Simulation summary

According to DFT (r2SCAN), sulfur diffusing along a symmetric Σ3 (111)[1-10] tilt boundary in FCC rhodium (remark: this method missed its lab check) has a migration barrier of the pair of substitutional S and a vacancy on Rh sites (along [1-10]) of 1.15 eV, a migration barrier of the pair of substitutional S and a vacancy on Rh sites (along [11-2]) of 1.15 eV, a migration barrier of the S interstitial or interstitialcy (along [1-10]) of 1.41 eV and a migration barrier of the S interstitial or interstitialcy (along [11-2]) of 1.41 eV.